1. LiCuZr₄S₈ (I4̄m2, #119), neutral S-site vacancy (next to 1 Cu and 3 Zr), supercell size: 28 atoms, reference: pure elements: DFT (r2SCAN) (remark: doubtful: it includes the strain energy of another functional's geometry) E_form 4.61 eV
2. GeSb₂SeTe₃ (R3m, #160), two-dimensional (2D) nanosheet, layer count 2: rev-vdW-DF2 mean nearest-neighbor separation 2.929 Å, geometric thickness (center to center of the outermost atoms) 24.45 Å, mean interlayer spacing ⟨d⟩ 13.65 Å
3. C15 NaPt₂ (Fd3̄m, #227), Ti at the Na position, site fraction 1/8: DFT-PBE (remark: doubtful) net spin magnetization integrated over the cell 0.400 μB, largest single-site spin moment (m_max) 0.343 μB
4. WVS₂Se₂ (P3m1, #156), neutral W-site vacancy, 24-atom supercell: DFT-PBE N(E) within ~0.4 eV of E_F 0.521 states/eV per atom, spin polarisation of the electronic states near the Fermi level -10.32 %, net spin magnetization integrated over the cell 3.005 μB, largest single-site spin moment (m_max) 0.940 μB
5. Ti₃W₃Ir₂ (Pmm2, #25), Ta at the W position (site 1 of 2), 8.33% Ta doping: DFT (r2SCAN) N(E) within ~0.4 eV of E_F 0.660 states/eV per atom
6. Na₂Au₃, slab model of the (100) surface, ~7 Å thick: DFT-PBEsol vacuum work function 4.05 eV
7. Cd₃SSeTe (010) (Imm2, #44), 4.4 Å thick film: DFT-PBEsol computed E_g (direct) 1.601 eV
8. In2Al3Ga5N10 (Pm): HSE06@PBE computed bandgap 1.95 eV
9. Mg₂PtSi (P6₃/mmc, #194), neutral Mg-site vacancy, supercell size: 32 atoms, reference: pure elements: DFT (LDA) (remark: doubtful) E_form -0.17 eV
10. tetragonal rutile VO₂ (001), 7.1 Å thick film: DFT-PBE vacuum work function 4.83 eV; vs measured: VO2 (P21/c): work function = 4.81 eV
11. BeCd₄Se₂Te₃ (010) (Cm, #8), 4.3 Å thick film: DFT-PBEsol ionization potential (IP) 5.61 eV
12. RbAgO (I4/mmm), Co substituting for Ag, 1 in 12: DFT (r2SCAN) (remark: doubtful: it includes the strain energy of another functional's geometry) ΔE_sub -0.43 eV